First-principles data

| Crystal | Space group | Case | Method | Binding energy of the lowest singlet exciton by the Bethe-Salpeter equation [eV] | Height of the first bright exciton above the lowest singlet [meV] | Total oscillator strength of the first bright exciton [per nm³] | Best-polarised oscillator strength of the first bright exciton [per nm³] | Height of the lowest singlet exciton above the lowest triplet [meV] |
|---|---|---|---|---|---|---|---|---|
| Ge6XeO12 | I-43m | gap: HSE06 | the Bethe-Salpeter equation (on r2SCAN's bands) | 0.956 | 0.000 | 0.22 | 0.2 | 429.0 |
| Na2 O6 Si1 Te1 | P-1 | gap: HSE06 | the Bethe-Salpeter equation (on r2SCAN's bands) | 0.856 | 207 | 0.15 | 0.4 | 271.5 |